Simulation summary

Compound  Symmetry  Case  Functional  Remark  Result
CuAu-ordered GaAlAs₂  -  neutral antisite Ga on the As sublattice, supercell of 32 atoms  PBE  doubtful: the moment doesn't fit the electron count, so bands are partly filled on this k-mesh  net spin moment of the cell 0.884 μB; largest spin moment on one atom 0.149 μB
Sn₂Si₃Ge₅  C2, monoclinic  -  PET-OMat-S (machine-learned potential)  -  shear modulus (Hill average) 40.77 GPa; Young's modulus (Hill average) 99.19 GPa; Poisson's ratio (Hill average) 0.216; Vickers hardness (empirical estimate) 6.156 GPa
K₄Cl₃Br  R3̄m, rhombohedral  substitutional Ba impurity at the K site (next to 6 Cl), +1% (0001) biaxial strain ({111} of the parent cubic lattice), 1 out of 16 replaced  PBE  doubtful: it includes the strain energy of another functional's geometry  substitution energy 1.01 eV
ScCu₂AlO₄ (010) surface  C2/m, monoclinic  6.1 Å thick film  MACE-MPA-0+D3(BJ) (machine-learned potential)  -  surface energy 1.25 J/m2
CsGaS2-mC16  C2/c  (001) surface, 8.3 Å film  HSE06@PBE  -  theoretical band gap 3.61 eV
VTiSi₂  Cmmm, orthorhombic  -  LDA  doubtful: the k-mesh, or the interpolation on it, may be too coarse  density of states within about 0.2 eV of the Fermi level 0.647 states/eV per atom
Ba₂Mg₄Pb₃Sb  P4̄m2, tetragonal  -  PBEsol  -  density of states within about 0.4 eV of the Fermi level 0.231 states/eV per atom
ZrTiSi₂  Pmc2₁, orthorhombic  -  LDA  doubtful: it includes the strain energy of another functional's geometry  formation energy -0.88 eV/atom
magnesium cobalt sulfide  Fd3̄m, cubic  substitutional P impurity at the S site, on 1 of 16 sublattice sites  PBEsol  doubtful: the moment doesn't fit the electron count, so bands are partly filled on this k-mesh  net spin moment of the cell 0.548 μB; largest spin moment on one atom 0.097 μB
GeSiO₄  Cmmm, orthorhombic  in-plane biaxial strain of -1.5%, (001)-oriented, i.e. {001} in the tetragonal setting  HSE06@PBE  -  theoretical widest gap near the Fermi level 5.306 eV; theoretical gap between filled and empty levels 5.306 eV
TiTaNbC3  I4mm  (110) surface, 4.4 Å film  PBEsol  -  surface energy 1.98 J/m2
Mg3SSeTe  P3m1  (11-20) surface, 8.5 Å film  PBEsol  -  surface energy 0.41 J/m2
NiPdSi2  P21  (100) surface, 9.0 Å film  r2SCAN  -  mean distance to the nearest neighbour 2.347 Å; distance between the film's outermost nuclei 8.017 Å; shortest distance between two atoms 2.318 Å
Sc₃InN₄  I4/mmm, tetragonal  neutral In vacancy, supercell of 32 atoms  HSE06  doubtful: the moment doesn't fit the electron count, so bands are partly filled on this k-mesh  theoretical widest gap near the Fermi level 0.523 eV; theoretical gap between filled and empty levels 0.000 eV; net spin moment of the cell 0.750 μB; largest spin moment on one atom 0.161 μB
SiGe  C2/c  neutral Si vacancy, 32-atom cell, Ge-rich  PBEsol  -  formation energy 1.39 eV
WMoSSe₃  Pmn2₁, orthorhombic  neutral Se vacancy (site 3 of 3), relative to the pure elements, supercell of 24 atoms  rVV10  -  formation energy 2.84 eV
ZnCd3Te4  P-43m  -  WC  doubtful: it includes the strain energy of another functional's geometry  formation energy -0.37 eV/atom
Ge₂BiSbTe₅  Cm, monoclinic  neutral Bi vacancy, relative to the pure elements, supercell of 36 atoms  PBEsol  -  formation energy 1.29 eV
GeSi₂N₄ (010) surface  P2₁/m, monoclinic  4.4 Å thick film  LDA  doubtful: it includes the strain energy of another functional's geometry  surface energy 2.98 J/m2
Li2MnCoAs2  P-4m2  (001) surface, 12.4 Å film  PBEsol  doubtful  magnetic moment 0.25 μB/atom
MnFeCo6Si8  R3  -  LDA  doubtful: it includes the strain energy of another functional's geometry  formation energy -0.72 eV/atom
Sc2GaN3  Immm  (010) surface, 8.9 Å film  revTPSS  -  electron affinity 3.00 eV
Pb₄CdSTe₄ (112̄0) surface  R3m, rhombohedral  6.6 Å thick film  r2SCAN  -  electron affinity 4.18 eV
strontium hydride bromide  P4/nmm, tetragonal  neutral H vacancy, relative to the pure elements, supercell of 24 atoms  r2SCAN  -  formation energy 1.44 eV